1. Sc2O [No. 164]: PBEsol bulk modulus K 110 GPa
2. KCs3F4 [No. 160]: SevenNet-l3i5 (machine-learned potential) softest optical mode frequency at q = 0 (negative if unstable) 43.95 cm^-1
3. Nb3WSe8 [No. 187]: rev-vdW-DF2 atomic volume 21.7 Å^3/atom
4. Pt5Sn2 [P4/mmm], +2% uniaxial strain along [110]: SG4 near-Fermi-level density of states (DOS, window half-width ≈ 0.2 eV) 0.208 states/eV per atom, strain energy 4.233 meV atom⁻¹, tension-positive uniaxial stress 3.643 GPa
5. MnFe5PtNi [Amm2]: r2SCAN calculated bandgap 0.00 eV
6. Au4Pt3 [Imm2]: PET-OMat-S (machine-learned potential) enthalpy of formation 0.03 eV/atom
7. NiAs-type SnPt, +1.2% shear strain between [11-20] and [1-100]: r2SCAN average nearest-neighbor distance ⟨dNN⟩ 2.748 Å, distance from tin to the closest atom in its first coordination shell 2.755 Å, maximum first-shell Sn–neighbour separation r_max 2.757 Å
8. Pb2Pd2Y [No. 139]: LAK (remark: doubtful: it relaxed to a cell whose proportions differ from the given one's by over 8%) reflectance R at λ = 589 nm 44.24 %, real part of the complex refractive index at 589 nm 2.542, extinction coefficient at 589 nm 2.385, real part of the complex refractive index at 193 nm 0.983, extinction coefficient at 193 nm 1.920